First-principles data

Crystal, Space group, Theory, Remark, Cs2MgCl4–Cs2MgBr4 mixing energy (I4/mmm endmembers as reference) [meV/atom]
Cs2MgBr3Cl, Immm, MS2, doubtful: it includes the strain energy of another functional's geometry, -3.750